Simulation summary

the reaction Al(CH3CH(CH2)CH3)3Cl* → Al(CH3CH(CH2)CH3)3* + Cl* on Al/Cu-terminated θ-CuAl2(101) by harmonic transition-state theory on optB88-vdW//rev-vdW-DF2 (remark: the same calculation in rev-vdW-DF2 missed its lab check on barriers) -> log10 of the forward rate constant in s⁻¹ at 200 °C 6.8, log10 of the forward rate constant in s⁻¹ at 300 °C 7.9, log10 of the forward rate constant in s⁻¹ at 400 °C 8.6, log10(k_rev/s⁻¹) at 300 °C, per site at unit coverages 5.9
scission of surface-bound CH2C(C)CH into surface-bound CH2CC and CH on the Al/Ru termination of RuAl(110) by harmonic transition-state theory on r2SCAN+rVV10//rev-vdW-DF2 (remark: the same calculation in rev-vdW-DF2 missed its lab check on barriers; the slab's lower magnetic state isn't used) -> log10 of the forward rate constant in s⁻¹ at 200 °C 9.1, log10 of the forward rate constant in s⁻¹ at 300 °C 9.8, log10 of the forward rate constant in s⁻¹ at 400 °C 10.4, log10(k_rev/s⁻¹) at 300 °C, per site at unit coverages 3.4
the reaction (CH3)2NNH2* → N(CH3)2* + NH2* on Mo(110) precovered with 2.3 acac per nm², 1.75 nm² cell, acac: acetylacetonate by harmonic transition-state theory on optB88-vdW//rev-vdW-DF2 (remark: the same calculation in rev-vdW-DF2 missed its lab check on clean surfaces' barriers; the layer has a lower arrangement that the search missed; may be too fast, as any rise to the separated fragments isn't counted) -> log10 of the forward rate constant in s⁻¹ at 200 °C 9.8, log10 of the forward rate constant in s⁻¹ at 300 °C 10.5, log10 of the forward rate constant in s⁻¹ at 400 °C 10.9
conversion of adsorbed Rh(acac)3 into adsorbed Rh(acac)2 plus adsorbed acac on Rh(111) covered beforehand with 5.7 CO per nm², 1.57 nm² cell, acac: acetylacetonate by harmonic transition-state theory on rev-vdW-DF2 (remark: this method missed its lab check on clean surfaces' barriers; the saddle has no imaginary mode on a rigid slab; DFT didn't follow the whole path; may be too fast, as any rise to the separated fragments isn't counted) -> log10 of the forward rate constant in s⁻¹ at 200 °C -1.7, log10 of the forward rate constant in s⁻¹ at 300 °C 0.9, log10 of the forward rate constant in s⁻¹ at 400 °C 2.8